| Compound | Symmetry | Theory | Result |
|---|---|---|---|
| CdNpMoO6 | P42nm, no. 102 | r2SCAN shifted to the HSE06 gap | refractive index at 589 nm (E ⊥ c) 3.15; real part of the refractive index for E ∥ c at 589 nm 3.09 |
| Ni5Pt4Au | P4/mmm, no. 123 | r2SCAN meta-GGA | Ni–Pt nearest-neighbor distance 2.60 Å; Ni–Au nearest-neighbor distance 2.70 Å |